First-principles data

Within learned potential, on a structure that it relaxed and DFT didn't, a (0001)-oriented PtTe surface (R-3m, #166) (slab: large) is found to have an E_ads of OH (MLIP energy and geometry, no DFT relaxation) of 1.00 eV, an E_ads of OOH (MLIP energy and geometry, no DFT relaxation) of 4.54 eV and an OH adsorption energy minus OOH adsorption energy from a machine learning potential on its own optimised structure without DFT reoptimisation of -3.548 eV.